Computed values

## porous methylated silica glass (SiCOH) containing two CH3 groups per three Si (modeled by Si27C18O45H54), reaction Si-CH3 + H2S → Si-SH + CH4 of one molecule with one Si-CH3 bond, attack on Si bonded to 3 O and 1 C, cleaving one typical 1.84 Å bond to C that carries 3 H and 1 Si, at 110°, 111° and 111° to that bond
PBE0-D3(BJ) on r2SCAN+rVV10 geometries results
remark: the glass is a bond-switching model
calculated band gap Eg at Γ of the pristine host (no molecule present): 7.77 eV
calculated cell bandgap at the Γ point with the molecule adjacent, prior to reaction: 6.63 eV
calculated gamma-point energy gap of the simulation cell at the TS geometry: 5.68 eV
calculated supercell band gap at Γ in the product state: 6.58 eV

## FSG (SiOF) with 7 at.% F (modeled as Si36F8O68), reaction Si-O + H2S → Si-SH + H-O of one molecule with one Si-O bond, attack on the Si of an SiO4 unit at one 1.63 Å bond chosen for a low saddle point, leaving O shared by 2 Si with a bridging angle of 132°
r2SCAN+rVV10 results
remark: the glass is a bond-switching model; the highest of 2 saddles
calculated gamma-point energy gap of the simulation cell at the TS geometry: 4.56 eV

## vitreous Ga2O3, reaction Ga-O + HBr → Ga-Br + H-O of one molecule with one Ga-O bond, at one Ga–O–Ga bridge of 103° chosen for a low-energy transition state and product, scissile bond 1.79 Å, 4 O around the attacked Ga, 2 Ga around the leaving O
PBE0-D3(BJ) on r2SCAN+rVV10 geometries results
remark: a learned potential made the glass; the molecule falls apart with no barrier; the attacked bond doesn't fully break
calculated supercell band gap at Γ in the product state: 3.91 eV

## vitreous InGaZnO4, reaction In-O + H2S → In-SH + H-O of one molecule with one In-O bond, one 2.09 Å bond, chosen for its low-lying saddle point, between the attacked In (bonded to 5 O) and the leaving O (bonded to 1 Zn and 2 In, at 93° and 132° to the bond)
r2SCAN+rVV10 results
remark: a learned potential made the glass
calculated band gap Eg at Γ of the pristine host (no molecule present): 1.49 eV
calculated cell bandgap at the Γ point with the molecule adjacent, prior to reaction: 1.31 eV

## amorphous SiBCN network in which 8% of the atoms are hydrogen (simulation cell Si28B24N54C8H10), reaction B-C + HBr → B-Br + H-C of one molecule with one B-C bond, cleavage of one 1.63 Å bond selected for a low-lying TS, attacked B coordinated to 2 N and 1 C, departing C to 3 B and 1 Si at 99°, 117° and 120° relative to the cleaved bond
r2SCAN+rVV10 results
remark: the glass is a bond-switching model; this glass's gap and easiest reactions may be those of defects
calculated band gap Eg at Γ of the pristine host (no molecule present): 2.67 eV

## borophosphosilicate glass with a 3:2:14 molar ratio of boron to phosphorus to silicon (model composition Si28B6P4O75), reaction Si-O + HCl → Si-Cl + H-O of one molecule with one Si-O bond, one typical bond, r = 1.6 Å, θ(Si–O–Si) = 138°, nearest neighbors of attacked Si: 4 O, of leaving O: 2 Si
PBE0-D3(BJ) on r2SCAN+rVV10 geometries results
remark: the glass is a bond-switching model
calculated band gap Eg at Γ of the pristine host (no molecule present): 7.63 eV
calculated cell bandgap at the Γ point with the molecule adjacent, prior to reaction: 7.63 eV

## vitreous GeO2, reaction Ge-O + HCl → Ge-Cl + H-O of one molecule with one Ge-O bond, one typical bond, r = 1.74 Å, θ(Ge–O–Ge) = 126°, nearest neighbors of attacked Ge: 4 O, of leaving O: 2 Ge
PBE0-D3(BJ) on r2SCAN+rVV10 geometries results
remark: a learned potential made the glass; the highest of 2 saddles; the attacked bond doesn't fully break
calculated gamma-point energy gap of the simulation cell at the TS geometry: 4.84 eV

## vitreous WO3, reaction W-O + H2S → W-SH + H-O of one molecule with one W-O bond, at one 1.7 Å bond picked for a low transition state, with the attacked W bonded to 4 O, and the leaving O to 1 W
PBE0-D3(BJ) on r2SCAN+rVV10 geometries results
remark: a learned potential made the glass; its cells are open ones, with large voids
calculated band gap Eg at Γ of the pristine host (no molecule present): 4.42 eV
calculated cell bandgap at the Γ point with the molecule adjacent, prior to reaction: 4.40 eV

## vitreous Y2O3, reaction Y-O + NH3 → Y-NH2 + H-O of one molecule with one Y-O bond, at one representative 2.21 Å Y–O bond, attacked Y coordinated by 6 O, leaving O by 4 Y at 94°, 106° and 132° to that bond
PBE0-D3(BJ) on r2SCAN+rVV10 geometries results
remark: a learned potential made the glass; the highest of 2 saddles; the attacked bond doesn't fully break
calculated gamma-point energy gap of the simulation cell at the TS geometry: 5.55 eV

## vitreous LaAlO3, reaction Al-O + NH3 → Al-NH2 + H-O of one molecule with one Al-O bond, attack on Al in one AlO4 unit, breaking a representative 1.81 Å bond to O with 2 Al and 2 La neighbors at 94°, 97° and 158° to that bond
PBE0-D3(BJ) on r2SCAN+rVV10 geometries results
remark: a learned potential made the glass; the attacked bond doesn't fully break
calculated gamma-point energy gap of the simulation cell at the TS geometry: 5.70 eV

## glassy SiO_x at x = 1.5 (Si44O66 structural model), reaction Si-O + H2 → Si-H + H-O of one molecule with one Si-O bond, for cleavage of one representative 1.62 Å bond between the attacked Si, bound to 3 O and 1 Si, and the leaving O, bridging 2 Si at 148°
r2SCAN+rVV10 results
remark: the glass is a bond-switching model
calculated band gap Eg at Γ of the pristine host (no molecule present): 3.39 eV
calculated cell bandgap at the Γ point with the molecule adjacent, prior to reaction: 3.38 eV
calculated gamma-point energy gap of the simulation cell at the TS geometry: 3.36 eV
calculated supercell band gap at Γ in the product state: 3.26 eV

## amorphous GeS2, reaction Ge-S + H2 → Ge-H + H-S of one molecule with one Ge-S bond, at one 2.26 Å bond picked as typical, with the attacked Ge bonded to 4 S, and the leaving S to 2 Ge at an angle of 83° to the bond
r2SCAN+rVV10 results
remark: a learned potential made the glass
calculated band gap Eg at Γ of the pristine host (no molecule present): 1.96 eV
calculated cell bandgap at the Γ point with the molecule adjacent, prior to reaction: 1.94 eV
calculated gamma-point energy gap of the simulation cell at the TS geometry: 1.48 eV
calculated supercell band gap at Γ in the product state: 1.92 eV

## hydrogenated a-SiC containing 42 atom % H (Si40C44H60 supercell), reaction Si-Si + H2S → Si-SH + H-Si of one molecule with one Si-Si bond, at one 2.21 Å bond picked for a low transition state, with the attacked Si bonded to 1 H, 2 C and 1 Si, and the leaving Si to 3 C and 1 Si at angles of 88°, 100° and 115° to the bond
PBE0-D3(BJ) on r2SCAN+rVV10 geometries results
remark: the glass is a bond-switching model; the attacked bond doesn't fully break
calculated gamma-point energy gap of the simulation cell at the TS geometry: 4.16 eV
calculated supercell band gap at Γ in the product state: 4.30 eV

## amorphous SiOₓ with x = 1.75 (modelled as Si40O70), reaction Si-O + HBr → Si-Br + H-O of one molecule with one Si-O bond, at one 1.62 Å bond picked as typical, with the attacked Si bonded to 4 O, and the leaving O to 2 Si at an angle of 127° to the bond
PBE0-D3(BJ) on r2SCAN+rVV10 geometries results
remark: the glass is a bond-switching model
calculated band gap Eg at Γ of the pristine host (no molecule present): 6.54 eV
calculated cell bandgap at the Γ point with the molecule adjacent, prior to reaction: 6.53 eV

## vitreous SrTiO3, reaction Sr-O + HF → Sr-F + H-O of one molecule with one Sr-O bond, at a representative 2.66 Å Sr–O bond, with the attacked Sr coordinated by 6 O, and the leaving O by 1 Ti and 3 Sr at 96°, 98° and 107° to that bond
PBE0-D3(BJ) on r2SCAN+rVV10 geometries results
remark: a learned potential made the glass; the molecule falls apart with no barrier
calculated supercell band gap at Γ in the product state: 5.21 eV

## vitreous Y2Si2O7, reaction Si-O + NH3 → Si-NH2 + H-O of one molecule with one Si-O bond, at one 1.65 Å bond selected for low product energy, attacked Si coordinated by 4 O, leaving O by 1 Si and 2 Y, its other bonds at 92° and 122° to the breaking bond
r2SCAN+rVV10 results
remark: a learned potential made the glass
calculated band gap Eg at Γ of the pristine host (no molecule present): 4.62 eV
calculated cell bandgap at the Γ point with the molecule adjacent, prior to reaction: 4.57 eV
calculated gamma-point energy gap of the simulation cell at the TS geometry: 4.68 eV
calculated supercell band gap at Γ in the product state: 4.71 eV

## vitreous TiO2, reaction Ti-O + HCl → Ti-Cl + H-O of one molecule with one Ti-O bond, attack on Ti bonded to 6 O, cleaving one typical 1.92 Å bond to O that links 3 Ti, at 102° and 160° to that bond
r2SCAN+rVV10 results
remark: a learned potential made the glass
calculated band gap Eg at Γ of the pristine host (no molecule present): 3.00 eV

## vitreous Ta3N5, reaction Ta-N + NH3 → Ta-NH2 + H-N of one molecule with one Ta-N bond, breaking one 2.2 Å bond picked so that both TS and product lie low in energy, where the target Ta has 6 bonds to N and the outgoing N has 3 to Ta, the breaking one meeting the others at 94° and 172°
PBE0-D3(BJ) on r2SCAN+rVV10 geometries results
remark: a learned potential made the glass; the attacked bond doesn't fully break
calculated gamma-point energy gap of the simulation cell at the TS geometry: 3.01 eV
calculated supercell band gap at Γ in the product state: 3.02 eV

## amorphous SiO2 with one OH group per six Si atoms (Si36O75H6 model), reaction Si-O + CH3OH → Si-OCH3 + H-O of one molecule with one Si-O bond, attack on the Si of an SiO4 unit at one 1.63 Å bond chosen for a low saddle point, leaving O shared by 2 Si with a bridging angle of 138°
PBE0-D3(BJ) on r2SCAN+rVV10 geometries results
remark: the glass is a bond-switching model
calculated band gap Eg at Γ of the pristine host (no molecule present): 8.26 eV
calculated cell bandgap at the Γ point with the molecule adjacent, prior to reaction: 7.29 eV
calculated gamma-point energy gap of the simulation cell at the TS geometry: 8.00 eV
calculated supercell band gap at Γ in the product state: 7.72 eV

## amorphous Ta2O5, reaction Ta-O + CH3OH → Ta-OCH3 + H-O of one molecule with one Ta-O bond, at one 2.11 Å bond picked as typical, with the attacked Ta bonded to 6 O, and the leaving O to 3 Ta at angles of 104° and 127° to the bond
r2SCAN+rVV10 results
remark: a learned potential made the glass
calculated band gap Eg at Γ of the pristine host (no molecule present): 3.69 eV
calculated cell bandgap at the Γ point with the molecule adjacent, prior to reaction: 3.58 eV

## amorphous Si4O5N2, reaction Si-N + H2 → Si-H + H-N of one molecule with one Si-N bond, at one 1.71 Å bond picked as typical, with the attacked Si bonded to 1 O and 3 N, and the leaving N to 3 Si at angles of 113° and 119° to the bond
PBE0-D3(BJ) on r2SCAN+rVV10 geometries results
remark: a learned potential made the glass
calculated band gap Eg at Γ of the pristine host (no molecule present): 6.73 eV
calculated cell bandgap at the Γ point with the molecule adjacent, prior to reaction: 6.77 eV

## vitreous Nb2O5, reaction Nb-O + H2 → Nb-H + H-O of one molecule with one Nb-O bond, one typical bond, r = 1.86 Å, θ(Nb–O–Nb) = 145°, nearest neighbors of attacked Nb: 6 O, of leaving O: 2 Nb
PBE0-D3(BJ) on r2SCAN+rVV10 geometries results
remark: a learned potential made the glass
calculated band gap Eg at Γ of the pristine host (no molecule present): 5.09 eV
calculated cell bandgap at the Γ point with the molecule adjacent, prior to reaction: 5.10 eV

## vitreous GeSe2, reaction Ge-Se + HF → Ge-F + H-Se of one molecule with one Ge-Se bond, attack on the Ge of an GeSe2 unit at one 2.56 Å bond chosen for a low saddle point, leaving Se shared by 2 Ge with a bridging angle of 111°
PBE0-D3(BJ) on r2SCAN+rVV10 geometries results
remark: a learned potential made the glass
calculated band gap Eg at Γ of the pristine host (no molecule present): 2.59 eV
calculated cell bandgap at the Γ point with the molecule adjacent, prior to reaction: 2.59 eV
calculated gamma-point energy gap of the simulation cell at the TS geometry: 2.54 eV
calculated supercell band gap at Γ in the product state: 2.67 eV

## densified glassy SiO2, reaction Si-O + HCl → Si-Cl + H-O of one molecule with one Si-O bond, one typical bond, r = 1.62 Å, θ(Si–O–Si) = 139°, nearest neighbors of attacked Si: 4 O, of leaving O: 2 Si
r2SCAN+rVV10 results
remark: the glass is a bond-switching model
calculated band gap Eg at Γ of the pristine host (no molecule present): 6.20 eV
calculated cell bandgap at the Γ point with the molecule adjacent, prior to reaction: 5.54 eV

## vitreous Hf2Si2O5N2, reaction Hf-O + NH3 → Hf-NH2 + H-O of one molecule with one Hf-O bond, one 2.24 Å bond, chosen for its low-lying saddle point, between the attacked Hf (bonded to 6 O) and the leaving O (bonded to 1 Si and 2 Hf, at 98° and 142° to the bond)
PBE0-D3(BJ) on r2SCAN+rVV10 geometries results
remark: a learned potential made the glass
calculated band gap Eg at Γ of the pristine host (no molecule present): 4.85 eV
calculated cell bandgap at the Γ point with the molecule adjacent, prior to reaction: 5.04 eV
calculated gamma-point energy gap of the simulation cell at the TS geometry: 5.14 eV
calculated supercell band gap at Γ in the product state: 5.23 eV

## amorphous Al3O3N, reaction Al-O + HCl → Al-Cl + H-O of one molecule with one Al-O bond, at one 1.95 Å bond picked for a low transition state, with the attacked Al bonded to 4 O and 1 N, and the leaving O to 3 Al at angles of 109° and 138° to the bond
PBE0-D3(BJ) on r2SCAN+rVV10 geometries results
remark: a learned potential made the glass
calculated band gap Eg at Γ of the pristine host (no molecule present): 5.35 eV

## amorphous CaMgSi2O6, reaction Si-O + HF → Si-F + H-O of one molecule with one Si-O bond, at one 1.6 Å bond picked for a low transition state, with the attacked Si bonded to 4 O, and the leaving O to 1 Si and 2 Ca at angles of 94° and 134° to the bond
PBE0-D3(BJ) on r2SCAN+rVV10 geometries results
remark: a learned potential made the glass; the attacked bond doesn't fully break
calculated gamma-point energy gap of the simulation cell at the TS geometry: 6.45 eV
calculated supercell band gap at Γ in the product state: 6.44 eV

## vitreous Si2N2O, reaction Si-N + CH3OH → Si-OCH3 + H-N of one molecule with one Si-N bond, reaction at one 1.74 Å bond selected for a low product state, where the attacked Si has 1 O and 3 N ligands and the departing N binds 3 Si at 115° and 121° to that bond
PBE0-D3(BJ) on r2SCAN+rVV10 geometries results
remark: a learned potential made the glass
calculated band gap Eg at Γ of the pristine host (no molecule present): 4.96 eV
calculated cell bandgap at the Γ point with the molecule adjacent, prior to reaction: 5.03 eV

## amorphous La2Hf2O7, reaction Hf-O + NH3 → Hf-NH2 + H-O of one molecule with one Hf-O bond, at one 2.02 Å bond picked as typical, with the attacked Hf bonded to 6 O, and the leaving O to 2 Hf and 1 La at angles of 104° and 138° to the bond
PBE0-D3(BJ) on r2SCAN+rVV10 geometries results
remark: a learned potential made the glass
calculated band gap Eg at Γ of the pristine host (no molecule present): 5.87 eV
calculated cell bandgap at the Γ point with the molecule adjacent, prior to reaction: 5.95 eV

## vitreous ZnSnO3, reaction Sn-O + H2 → Sn-H + H-O of one molecule with one Sn-O bond, one 1.96 Å bond, chosen for its low-lying saddle point, between the attacked Sn (bonded to 5 O) and the leaving O (bonded to 2 Zn and 1 Sn, at 104° and 124° to the bond)
PBE0-D3(BJ) on r2SCAN+rVV10 geometries results
remark: a learned potential made the glass
calculated band gap Eg at Γ of the pristine host (no molecule present): 3.16 eV
calculated cell bandgap at the Γ point with the molecule adjacent, prior to reaction: 3.23 eV

## amorphous SnO2, reaction Sn-O + NH3 → Sn-NH2 + H-O of one molecule with one Sn-O bond, at one 2.04 Å bond picked for a low product, with the attacked Sn bonded to 6 O, and the leaving O to 2 Sn at an angle of 141° to the bond
PBE0-D3(BJ) on r2SCAN+rVV10 geometries results
remark: a learned potential made the glass
calculated band gap Eg at Γ of the pristine host (no molecule present): 3.08 eV
calculated cell bandgap at the Γ point with the molecule adjacent, prior to reaction: 2.94 eV
calculated gamma-point energy gap of the simulation cell at the TS geometry: 2.75 eV
calculated supercell band gap at Γ in the product state: 2.97 eV

## vitreous GeSe, reaction Ge-Se + NH3 → Ge-NH2 + H-Se of one molecule with one Ge-Se bond, attack at the Ge of one GeSe3 unit, 2.51 Å bond picked for low final-state energy, leaving Se shared by 2 Ge with a bridging angle of 101°
PBE0-D3(BJ) on r2SCAN+rVV10 geometries results
remark: a learned potential made the glass
calculated band gap Eg at Γ of the pristine host (no molecule present): 1.99 eV
calculated cell bandgap at the Γ point with the molecule adjacent, prior to reaction: 1.94 eV